compound	method	d$_{reactant}$(V-N), leaving ligand [Å]	total Mayer-Wiberg bond order to the leaving ligand	relaxed force constant (1/compliance constant) of the scissile bond [N/m]	Q$_{Bader}$(L), L = leaving ligand, reactant geometry [e]	unrelaxed electronic dissociation energy [kJ/mol]
the gas-phase reaction VCl3(NHMe) → VCl3 + NHMe	PBE0-D3(BJ)	1.781	1.27	415	-0.25	304
gas-phase reaction VCl3(NMe2) → VCl3 + NMe2	PBE0-D3(BJ)	1.785	1.23	386	-0.20	295